crystal & case & method & remark & harmonic normal-mode frequency [cm-1] \\
\hline
hydrogen-terminated Si(001) 2×1 surface & gain peak (mostly the antisymmetric B-H stretch of BH2 bonded to Ge and Si) in the infrared difference spectrum (after less before, reacting groups only, field normal to the surface, 20 cm-1 line width) of the step BH3(g) + H* → BH2* + H2(g) (at a surface Ge atom next to Si), slab model with a cell area of 2.4 nm² & r2SCAN+rVV10 & the product may have lower forms & 2661 \\